First-principles data

* AlN (#186), ordered O-for-N substitution (1 per 8 N sites), wurtzite structure, neutral Al8N7O cell of symmetry P1, in tension along [0001], other stresses relaxed: HSE06 on r²SCAN geometries (remark: not checked against measurements; the cell distorts with no load, and only one orientation of that was followed; a metastable form, as the cell has a lower one with no load; earlier instabilities weren't tested) ideal tensile strength (estimated at r2SCAN's peak strain) 36.3 GPa